First-principles data

amorphous In-Zn oxide (In:Zn = 2:1), O atom (bonded to 3 In and 1 Zn; 2.56 Å from the defect) at an O vacancy with one H 2.7 Å away (charge -1; as H on metal; the missing O was bonded to 3 In and 1 Zn; the metals nearest to the vacant site are In at 1.5 Å, In at 2.1 Å, Zn at 2.2 Å, In at 2.4 Å and In at 3.7 Å) by r²SCAN (remark: not checked against measurements; a learned potential made the glass; it may ionize in a larger cell; metals trap two of the electrons, and in HSE06 such forms are almost never as stable as charge +1; without the cell's charged background, about 0.2 eV higher per unit of positive charge; with the core hole its sign may differ) -> initial-state O 1s binding-energy shift (relative to its element's mean in the defect-free film) 0.02 eV, initial-state O 1s binding-energy shift (relative to the same atom without the defect) -0.14 eV
amorphous In-Ga-Zn oxide (In:Ga:Zn = 2:3:1), O atom (bonded to 1 In, 1 Ga and 1 Zn; 3.89 Å from the defect) at interstitial H (charge +1; as a hydroxyl; nearest metals Zn at 2.3 Å, Ga at 2.6 Å, In at 2.6 Å, In at 2.7 Å and Ga at 2.9 Å) by r²SCAN (remark: not checked against measurements; a learned potential made the glass; without the cell's charged background, about 0.2 eV higher per unit of positive charge; with the core hole its sign may differ) -> initial-state O 1s binding-energy shift (relative to its element's mean in the defect-free film) -0.38 eV, initial-state O 1s binding-energy shift (relative to the same atom without the defect) 0.17 eV
amorphous Ga-Zn oxide (Ga:Zn = 5:1), O atom (bonded to 3 Ga; 2.49 Å from the defect) at an O vacancy holding two H (charge 0; as two H on metals; the missing O was bonded to 3 Ga; nearest metals Ga at 1.7 Å, Ga at 1.9 Å, Ga at 2.0 Å, Ga at 3.2 Å and Zn at 3.2 Å) by r²SCAN (remark: not checked against measurements; a learned potential made the glass; includes a lasting rearrangement of the glass; with the core hole its sign may differ) -> initial-state O 1s binding-energy shift (relative to its element's mean in the defect-free film) 0.02 eV, initial-state O 1s binding-energy shift (relative to the same atom without the defect) -0.26 eV
amorphous phase of In-Ga-Zn-O with 3:2:1 cation stoichiometry, O atom (bonded to 1 In, 2 Ga and 1 Zn; 3.04 Å from the defect) at an O vacancy with one H 2.8 Å away (charge -1; as H on metal; the missing O was bonded to 4 In; the metals nearest to the vacant site are In at 1.7 Å, In at 2.0 Å, In at 2.2 Å, In at 2.4 Å and Ga at 3.4 Å) by r²SCAN (remark: not checked against measurements; a learned potential made the glass; it may ionize in a larger cell; metals trap two of the electrons, and in HSE06 such forms are almost never as stable as charge +1; without the cell's charged background, about 0.2 eV higher per unit of positive charge; with the core hole its sign may differ) -> initial-state O 1s binding-energy shift (relative to its element's mean in the defect-free film) 0.57 eV, initial-state O 1s binding-energy shift (relative to the same atom without the defect) -0.06 eV
a-In-Ga-O (cation ratio In:Ga = 1:5), O atom (bonded to 3 Ga; 2.77 Å from the defect) at an O vacancy holding one H (charge +1; as H on metal; the missing O was bonded to 3 Ga; nearest metals Ga at 1.7 Å, Ga at 2.1 Å, Ga at 2.2 Å, Ga at 3.4 Å and Ga at 3.6 Å) by r²SCAN (remark: not checked against measurements; a learned potential made the glass; the structure isn't a minimum in HSE06; without the cell's charged background, about 0.2 eV higher per unit of positive charge; with the core hole its sign may differ) -> initial-state O 1s binding-energy shift (relative to its element's mean in the defect-free film) 0.28 eV, initial-state O 1s binding-energy shift (relative to the same atom without the defect) 0.22 eV
amorphous In-Ga oxide (In:Ga = 2:1), O atom (bonded to 4 In; 3.86 Å from the defect) at an O vacancy (charge 0; the missing O was bonded to 2 In and 1 Ga; nearest metals In at 1.9 Å, In at 2.1 Å, Ga at 2.2 Å, In at 3.6 Å and In at 3.6 Å) by r²SCAN (remark: not checked against measurements; a learned potential made the glass; it may ionize in a larger cell; with the core hole its sign may differ) -> initial-state O 1s binding-energy shift (relative to its element's mean in the defect-free film) 0.21 eV, initial-state O 1s binding-energy shift (relative to the same atom without the defect) 0.05 eV
a-Ga-Zn-O (cation ratio Ga:Zn = 2:1), O atom (bonded to 3 Zn; 3.44 Å from the defect) at interstitial H (charge -1; as a hydroxyl; nearest metals Ga at 2.3 Å, Zn at 2.5 Å, Ga at 2.7 Å, Zn at 2.8 Å and Ga at 2.9 Å) by r²SCAN (remark: not checked against measurements; a learned potential made the glass; metals trap two of the electrons; without the cell's charged background, about 0.2 eV higher per unit of positive charge; with the core hole its sign may differ) -> initial-state O 1s binding-energy shift (relative to its element's mean in the defect-free film) -1.01 eV, initial-state O 1s binding-energy shift (relative to the same atom without the defect) 0.09 eV
amorphous In-Ga oxide (In:Ga = 1:2), O atom (bonded to 1 In and 3 Ga; 3.54 Å from the defect) at interstitial H (charge +1; as a hydroxyl; nearest metals Ga at 2.5 Å, In at 2.9 Å, In at 2.9 Å, Ga at 3.0 Å and Ga at 3.2 Å) by r²SCAN (remark: not checked against measurements; a learned potential made the glass; the structure isn't a minimum in HSE06; without the cell's charged background, about 0.2 eV higher per unit of positive charge; with the core hole its sign may differ) -> initial-state O 1s binding-energy shift (relative to its element's mean in the defect-free film) 0.79 eV, initial-state O 1s binding-energy shift (relative to the same atom without the defect) 0.08 eV